First-principles data

Formula, Symmetry, Case, Theory, Remark, Result
MoReS3Te, P3m1, -, rMS-RPBEl, -, density of states within about 0.2 eV of the Fermi level 0.391 states/eV per atom
Sr2CuO3, Immm, "+2.4% biaxial strain in the (001) plane, other dimensions held", GGA-PBEsol, -, "density of states within about 0.2 eV of the Fermi level 0.116 states/eV per atom; energy relative to the unstrained cell 11.08 meV/atom; mean in-plane stress, positive in tension 4.887 GPa"
Hg4MgSe4Te2Zn, Cm, -, WC, doubtful: it includes the strain energy of another functional's geometry, energy of mixing from MgZn5Se4Te2 and MgHg5Se4Te2 in the P31m structure -1.791 meV/atom
BRh6Zr2, Fm-3m, -, GGA-PBEsol, -, density of states within about 0.2 eV of the Fermi level 0.637 states/eV per atom; shear modulus (Hill average) 114.0 GPa; Young's modulus (Hill average) 296.0 GPa; elastic constant C11 375.7 GPa; elastic constant C12 179.0 GPa; elastic constant C44 125.9 GPa
GaInN4Sc2, P2/m, +2.4% biaxial strain in the (001) plane, PET-OMAD-S+D3(BJ) (machine-learned potential), -, "energy relative to the unstrained cell 16.79 meV/atom; mean in-plane stress, positive in tension 9.944 GPa"
CaPdH2, R-3m, -, BEEF-vdW, -, energy of formation -0.47 eV/atom
Mg3Pd6TiZr2, Immm, -, GGA-PBEsol, -, theoretical band gap 0.00 eV
CGeSi6, R3m, at 10 GPa, DFT-LDA, -, density of states within about 0.2 eV of the Fermi level 0.089 states/eV per atom
HfO8PbSr4, P2/m, -, MACE-MPA-0 (machine-learned potential), -, bulk modulus 102 GPa
ordered GaP0.8Sb0.2, I-4m2, on the lattice of Ga5As4Sb, r²SCAN, -, lowest optical phonon at the zone centre (negative if imaginary) 60.13 cm⁻¹
GeTi3, Cmcm, -, r²SCAN, -, density 5.619 g/cm³; mean distance to the nearest neighbour 2.692 Å; lattice constant a 6.089 Å; lattice constant b 9.201 Å; lattice constant c 4.563 Å; mean distance from the Ge site to its 12 nearest neighbours 2.835 Å
Au2InSb, Pm, +1.5% uniaxial strain along [010], r2SCAN+SOC, -, volume 21.9 Å³/atom
Cd5Cu, P-3m1, on the lattice of Ag5Cu, optB88-vdW, -, density of states within about 0.2 eV of the Fermi level 0.264 states/eV per atom
ordered Sn0.5Ge1.5C, Cm, -, GGA-PBEsol, -, volume 16.3 Å³/atom
Ge2InO7Y, C2, -, r²SCAN, -, energy of formation -2.34 eV/atom
GaLuO3, R32, -, HSE, doubtful: it includes the strain energy of another functional's geometry, energy of formation -2.72 eV/atom
CrV, Pm-3m, -, PET-OMAD-S (machine-learned potential), -, shear modulus (Hill average) 36.66 GPa; Young's modulus (Hill average) 103.9 GPa; elastic constant C11 339.9 GPa; elastic constant C12 144.4 GPa; elastic constant C44 16.30 GPa; Poisson's ratio (Hill average) 0.417
CrPb4, Im-3m, -, DFT-LDA, not the ground state; without LO-TO splitting, top optical phonon 193 cm-1
AcAs4K2LaLi4, C2/m, -, GGA-PBEsol, -, longitudinal speed of sound in a polycrystal 3.869 km/s; transverse speed of sound in a polycrystal 2.437 km/s; elastic Debye temperature 274.4 K
GaInLa2O6, R-3, -, DFT-LDA, doubtful: the cell and its end members may not have kept one structure, energy of mixing from LaGaO3 and LaInO3 in the R-3c structure 10.35 meV/atom
TaVAu6, Cmmm, -, PBEsol+SOC, -, theoretical band gap 0.00 eV
Ir4NiSi2, R-3m, +3% biaxial strain in the (0001) plane, PBEsol+DMFT, -, largest lasting moment of a d shell in the paramagnet 0.234 μB; largest instantaneous moment of a d shell 1.049 μB; mass enhancement of the quasiparticles 1.270
Hf3O8Sr2, C2/m, -, HSE, -, theoretical band gap 5.95 eV
Li2RaS4Si, I-42m, -, HSE, -, theoretical band gap 3.85 eV